Calculations on rutile-phase TiO2 ((101) film strained 50% of the way to the lattice of WO2, space group P1, the ideal rutile cell's axes) with PBEsol on r2SCAN+rVV10 geometries (remark: this method missed its lab check; its symmetry isn't settled) yield an optical relative permittivity parallel to a of 6.78, a b-axis optical permittivity of 6.96 and a high-frequency dielectric constant along c of 8.66.
Calculations on rutile TiO2 with 4 Ti replaced by In and 2 oxygen vacancies in a supercell of 8 formula units (lowest arrangement found, stress-free, space group Imma, the ideal rutile cell's axes a ≤ b) with PBEsol on r2SCAN+rVV10 geometries (remark: this method missed its lab check; the rutile cell is probably only metastable) yield an optical relative permittivity parallel to a of 4.67, a b-axis optical permittivity of 4.67 and a high-frequency dielectric constant along c of 5.35.